Computed values

Formula  System  Method  Remark  Mean energy change of the reaction on going from zero to this coverage [eV]
Cl-substituted hydroxylated α-Al2O3(0001), initially 15.3 bridging OH per nm², with 0.7 per nm² of them replaced by Cl  reaction OH(surface) + HCl(g) → Cl(surface) + H2O(g), 1.37 nm² supercell  rev-vdW-DF2//r2SCAN+rVV10  not checked against measurements  0.32
(2×1)-reconstructed Si(100) with one Cl on every dimer atom after Cl→F exchange of 3.4 per nm²  reaction Cl(surface) + 1/2 F2(g) → F(surface) + 1/2 Cl2(g), 1.18 nm² supercell  rev-vdW-DF2//r2SCAN+rVV10  r2SCAN+rVV10 missed its lab check on metals  -1.98